DFT results

fluorinated (-111) facet of m-HfO2 carrying 18.3 F per nm², one impact of a neutral 25 eV Cl atom, incident along the normal, aimed at a point 0.1 Å from the highest Hf atom, on a line that passes 0.54 Å from F 1.8 Å above the top and 0.10 Å from Hf at the top, slab at 0 K, at the moment of the greatest force on the projectile / r2SCAN (remark: not checked against measurements; one trajectory, not a mean) / E_pot relative to the resting slab plus the isolated projectile: 9.40 eV
Cl/Si(100)-(2×1) (two Cl per dimer, one on each atom), one impact of a neutral 5 eV Cl atom, incident along the normal, on a line that passes 1.91 Å from Si 1.2 Å below the top and 0.14 Å from Si 2.5 Å below the top, slab at 0 K, at the moment of the greatest force on the projectile / PBEsol on r2SCAN geometries (remark: not checked against measurements; one trajectory, not a mean) / E_pot relative to the resting slab plus the isolated projectile: 1.53 eV